Simulation summary

* CrPt2Au [P4/mmm], 197Au Mössbauer spectrum: r²SCAN gold quadrupole splitting Δ -0.78 mm/s, main component Vzz of the EFG tensor at Au -7.34 ×10²¹ V/m², gold electric field gradient (EFG) asymmetry parameter 0.00
* Ni9IrGa2 [P4/mmm, #123], 193Ir Mössbauer spectrum: r²SCAN iridium quadrupole splitting Δ -0.31 mm/s, main component Vzz of the EFG tensor at Ir -2.00 ×10²¹ V/m², iridium electric field gradient (EFG) asymmetry parameter 0.00
* Cs3AuS2 [R-3c, #167], 197Au Mössbauer spectrum: r2SCAN+rVV10 gold quadrupole splitting Δ -6.45 mm/s, main component Vzz of the EFG tensor at Au -60.8 ×10²¹ V/m², gold electric field gradient (EFG) asymmetry parameter 0.00
* Cu5AuGe [Cmmm], 197Au Mössbauer spectrum: r²SCAN gold quadrupole splitting Δ 2.45 mm/s, main component Vzz of the EFG tensor at Au 22.6 ×10²¹ V/m², gold electric field gradient (EFG) asymmetry parameter 0.35
* LaIrGaN [P4/nmm, #129], 193Ir Mössbauer spectrum: r²SCAN iridium quadrupole splitting Δ 3.22 mm/s, main component Vzz of the EFG tensor at Ir 20.9 ×10²¹ V/m², iridium electric field gradient (EFG) asymmetry parameter 0.00
* TaIrZn2 [Pmmn, #59], 193Ir Mössbauer spectrum: r²SCAN iridium quadrupole splitting Δ -3.27 mm/s, main component Vzz of the EFG tensor at Ir -20.9 ×10²¹ V/m², iridium electric field gradient (EFG) asymmetry parameter 0.32
* NiAuGa2Te4 [I-4, #82], 197Au Mössbauer spectrum: r2SCAN+rVV10 gold quadrupole splitting Δ 0.10 mm/s, main component Vzz of the EFG tensor at Au 0.93 ×10²¹ V/m², gold electric field gradient (EFG) asymmetry parameter 0.52
* CaIr3B2 [P6/mmm, #191], 193Ir Mössbauer spectrum: r²SCAN iridium quadrupole splitting Δ 1.11 mm/s, main component Vzz of the EFG tensor at Ir 7.02 ×10²¹ V/m², iridium electric field gradient (EFG) asymmetry parameter 0.39
* LaAu4Sn12 [Im-3, #204], 197Au Mössbauer spectrum: r²SCAN gold quadrupole splitting Δ 0.90 mm/s, main component Vzz of the EFG tensor at Au 8.48 ×10²¹ V/m², gold electric field gradient (EFG) asymmetry parameter 0.00
* Y3PdAu2 [P4/mmm], 197Au Mössbauer spectrum: r²SCAN gold quadrupole splitting Δ -0.08 mm/s, main component Vzz of the EFG tensor at Au -0.78 ×10²¹ V/m², gold electric field gradient (EFG) asymmetry parameter 0.00
* Li3Cd2IrO6 [C2/m], 193Ir Mössbauer spectrum: r²SCAN iridium quadrupole splitting Δ 0.89 mm/s, main component Vzz of the EFG tensor at Ir 5.62 ×10²¹ V/m², iridium electric field gradient (EFG) asymmetry parameter 0.44
* Li2ScIrO6 [P21/c], 193Ir Mössbauer spectrum: r²SCAN iridium quadrupole splitting Δ 1.92 mm/s, main component Vzz of the EFG tensor at Ir 11.0 ×10²¹ V/m², iridium electric field gradient (EFG) asymmetry parameter 0.92
* Sr4Mg3Ir2 [C2/m, #12], 193Ir Mössbauer spectrum: r²SCAN iridium quadrupole splitting Δ 2.13 mm/s, main component Vzz of the EFG tensor at Ir 12.2 ×10²¹ V/m², iridium electric field gradient (EFG) asymmetry parameter 0.92
* Pd12Ag5Au [C2/m, #12], 197Au Mössbauer spectrum: r²SCAN gold quadrupole splitting Δ 0.25 mm/s
* Zr3Ir2 [P-3m1, #164], 193Ir Mössbauer spectrum: r²SCAN iridium quadrupole splitting Δ 0.20 mm/s, main component Vzz of the EFG tensor at Ir 1.27 ×10²¹ V/m², iridium electric field gradient (EFG) asymmetry parameter 0.00
* Bi2ScIrO8 [Cmmm], 193Ir Mössbauer spectrum: r²SCAN iridium quadrupole splitting Δ 2.55 mm/s, main component Vzz of the EFG tensor at Ir 15.8 ×10²¹ V/m², iridium electric field gradient (EFG) asymmetry parameter 0.54
* V7Au [I4/mmm], 197Au Mössbauer spectrum: r²SCAN gold quadrupole splitting Δ 0.28 mm/s, main component Vzz of the EFG tensor at Au 2.63 ×10²¹ V/m², gold electric field gradient (EFG) asymmetry parameter 0.00
* Ca4AuAl [P21/m, #11], 197Au Mössbauer spectrum: r²SCAN gold quadrupole splitting Δ 1.13 mm/s, main component Vzz of the EFG tensor at Au 10.6 ×10²¹ V/m², gold electric field gradient (EFG) asymmetry parameter 0.06
* Nb3IrPt2 [P4/mmm, #123], 193Ir Mössbauer spectrum: r²SCAN iridium quadrupole splitting Δ 0.27 mm/s, main component Vzz of the EFG tensor at Ir 1.78 ×10²¹ V/m², iridium electric field gradient (EFG) asymmetry parameter 0.00
* Mg2IrCu3 [R-3m, #166], 193Ir Mössbauer spectrum: r²SCAN iridium quadrupole splitting Δ -5.28 mm/s, main component Vzz of the EFG tensor at Ir -34.2 ×10²¹ V/m², iridium electric field gradient (EFG) asymmetry parameter 0.00
* AgAuF2 [R-3m, #166], 197Au Mössbauer spectrum: r²SCAN gold quadrupole splitting Δ -0.98 mm/s, main component Vzz of the EFG tensor at Au -9.24 ×10²¹ V/m², gold electric field gradient (EFG) asymmetry parameter 0.00
* Sc3IrAu2 [P4/mmm, #123], 197Au Mössbauer spectrum: r²SCAN gold quadrupole splitting Δ -0.10 mm/s, main component Vzz of the EFG tensor at Au -0.93 ×10²¹ V/m², gold electric field gradient (EFG) asymmetry parameter 0.00
* Co4IrGa5 [P4/mmm, #123], 193Ir Mössbauer spectrum: r²SCAN iridium quadrupole splitting Δ 0.58 mm/s, main component Vzz of the EFG tensor at Ir 3.77 ×10²¹ V/m², iridium electric field gradient (EFG) asymmetry parameter 0.00
* Sr2CaAu [Cmcm], 197Au Mössbauer spectrum: r²SCAN gold quadrupole splitting Δ 1.42 mm/s, main component Vzz of the EFG tensor at Au 11.6 ×10²¹ V/m², gold electric field gradient (EFG) asymmetry parameter 0.99
* Y2Ni2Au [P4/mbm, #127], 197Au Mössbauer spectrum: r²SCAN gold quadrupole splitting Δ 2.71 mm/s, main component Vzz of the EFG tensor at Au 25.5 ×10²¹ V/m², gold electric field gradient (EFG) asymmetry parameter 0.00
* Cu5AuAl2 [Pbam, #55], 197Au Mössbauer spectrum: r²SCAN gold quadrupole splitting Δ -0.99 mm/s, main component Vzz of the EFG tensor at Au -8.44 ×10²¹ V/m², gold electric field gradient (EFG) asymmetry parameter 0.83
* Ir2Cu3 [R-3m], 193Ir Mössbauer spectrum: r²SCAN iridium quadrupole splitting Δ 1.44 mm/s, main component Vzz of the EFG tensor at Ir 9.33 ×10²¹ V/m², iridium electric field gradient (EFG) asymmetry parameter 0.00
* Lu6IrO12 [R-3], 193Ir Mössbauer spectrum: r²SCAN iridium quadrupole splitting Δ 1.28 mm/s, main component Vzz of the EFG tensor at Ir 8.30 ×10²¹ V/m², iridium electric field gradient (EFG) asymmetry parameter 0.01
* CaMg5Au2 [Immm, #71], 197Au Mössbauer spectrum: r²SCAN gold quadrupole splitting Δ -0.95 mm/s, main component Vzz of the EFG tensor at Au -8.70 ×10²¹ V/m², gold electric field gradient (EFG) asymmetry parameter 0.42
* IrPtZn2 [P4/mmm, #123], 193Ir Mössbauer spectrum: r²SCAN iridium quadrupole splitting Δ -0.31 mm/s, main component Vzz of the EFG tensor at Ir -1.98 ×10²¹ V/m², iridium electric field gradient (EFG) asymmetry parameter 0.00
* VWIr2 [Cmmm, #65], 193Ir Mössbauer spectrum: r²SCAN iridium quadrupole splitting Δ 0.82 mm/s, main component Vzz of the EFG tensor at Ir 5.02 ×10²¹ V/m², iridium electric field gradient (EFG) asymmetry parameter 0.62
* Ba3Pt7Au2 [R-3m], 197Au Mössbauer spectrum: r²SCAN gold quadrupole splitting Δ -2.99 mm/s, main component Vzz of the EFG tensor at Au -28.2 ×10²¹ V/m², gold electric field gradient (EFG) asymmetry parameter 0.00